Simulation summary

LAK with a full core hole on r2SCAN geometries run on amorphous InGaZnO4, O atom (neighbours Ga at 1.88 Å (which has 4 O), Zn at 2.06 Å (6 O), Ga at 2.15 Å (5 O), In at 2.18 Å (5 O)), defect-free, quenched sample 7, 1 eV broadening, energy scale calibrated to ZnO's measured peak (remark: such values missed their lab check; a learned potential made the glass) finished: O K-edge XANES onset energy at σ = 0.25 Mb = 531.90 eV, centre of gravity of the oxygen K-edge X-ray absorption spectrum over 528–548 eV = 538.70 eV, E_peak (O K-edge XAS, peak 1 of 3) = 533.5 eV, O K-edge absorption peak energy (2nd of 3 peaks) = 537.1 eV, O K-edge XANES peak position (peak 3 of 3) = 539.4 eV